Simulation summary

Within r²SCAN+rVV10, C4H5NO3 [P212121] is found to have an energy above hull of 297 meV/atom, a cohesive energy of 4.74 eV/atom and a density of 1.66 g/cm³. Within r2SCAN, Sn2Mg4La [P42/mnm] is found to have a states at the Fermi level per eV per atom of its element (La 5d) of 0.80, a states at the Fermi level per eV per atom of its element (La 4f) of 0.094, a states at the Fermi level per eV per atom of its element (Sn 5s) of 0.021 and a states at the Fermi level per eV per atom of its element (Sn 5p) of 0.16. Within r2SCAN, AlZnZrMg [Pmmm] is found to have an interband ε2 (0.5 eV) of 26, an interband ε2 (0.75 eV) of 26, an interband ε2 (1 eV) of 21, an interband ε2 (1.25 eV) of 17, an interband ε2 (1.5 eV) of 17 and an interband ε2 (2 eV) of 16. Within r2SCAN, CuNi4Sb [C2/m] is found to have a states at Fermi level with spin-orbit coupling of 0.63 per eV per atom. Within r2SCAN, ScMn3Rh4 [Im-3m] is found to have a nearest neighbours (Mn–Rh) of 2.66 Å and a nearest neighbours (Sc–Rh) of 2.66 Å. Ga3Ir2NiZr3 [P-62m] was studied in r2SCAN, where its formation energy equals -0.87 eV/atom. Within r²SCAN + SOC, ordered Sr0.5Ca0.5Ni2 [F-43m] is found to have an orbital moments (spins along a, Ni) of 0.018 μB. Within r2SCAN, CdBeSi2As4 [I-4] is found to have a distance to the next valence band of 0.00 eV. AgHfSc2N [P4/mmm] was studied in r2SCAN, where its shear modulus equals 84.0 GPa, its Young's modulus equals 208 GPa, its Poisson ratio equals 0.24, its density equals 7.58 g/cm³, its hydrostatic bulk modulus equals 132 GPa and its universal anisotropy index equals 0.05. Within r2SCAN, SnCuY [P63/mmc] is found to have a field gradient Vzz (Sn) of 3.02 ×10²¹ V/m² and a field gradient's asymmetry (Sn) of 0.00. PdRhCa2P2 [Pmc21] was studied in r2SCAN, where its mean interband ε2 from 800 to 2500 nm equals 10. RbMg2Cd2As3 [R-3m] was studied in r²SCAN+rVV10 shifted to the HSE06 gap, where its refractive index at 589 nm (across c) equals 3.30 and its refractive index at 589 nm (along c) equals 3.26. Ag3Mg2Ba [Cmcm] was studied in r2SCAN, where its interband ε2 (0.5 eV) equals 88, its interband ε2 (0.75 eV) equals 66, its interband ε2 (1 eV) equals 40, its interband ε2 (1.25 eV) equals 34, its interband ε2 (1.5 eV) equals 21 and its interband ε2 (2 eV) equals 10. Mo2Ta2O11 [R-3m] was studied in r²SCAN+rVV10, where its distance to the next valence band equals 0.01 eV. Al7Ag2 [P-31m] was studied in r2SCAN, where its bulk modulus equals 96 GPa. Within r2SCAN, ordered Hf0.5Zr0.5Mo2 [F-43m] is found to have a bulk modulus of 201 GPa.